Calculated properties

formula	system	theory	remark	initial-state Zn 1s binding-energy shift (relative to its element's mean in the defect-free film) [eV]	initial-state Zn 1s binding-energy shift (relative to the same atom without the defect) [eV]
amorphous InGaZnO4 (cooled at 3 K/ps)	Zn atom (neighbours O at 1.90, 1.93 and 1.96 Å; H at 1.73 Å; nearest metal In at 3.04 Å; 1.73 Å from the defect) at interstitial H (charge -1; as H on metal; nearest metals Zn at 1.7 Å, In at 1.8 Å, In at 2.8 Å, Ga at 3.3 Å and Zn at 3.5 Å)	r2SCAN	not checked against measurements; a learned potential made the glass; usually not the lowest form at this charge; without the cell's charged background, about 0.2 eV higher per unit of positive charge; with the core hole its sign may differ	0.21	0.36